| crystal | system | theory | average QTAIM atomic charge of W [e] |
|---|---|---|---|
| polar orthorhombic (Pca21) ZrO2 with La on 6.25% of the cation sites and W on 3.12% of the cation sites | stress-free, one quasi-random Zr29La2WO64 cell | r2SCAN+rVV10 | 3.12 |